Calculated properties

compound	symmetry	case	theory	ionization potential [eV]
ordered CdS0.6Te0.4	No. 160	(11-20) face, film thickness 4.3 Å	HISS	6.50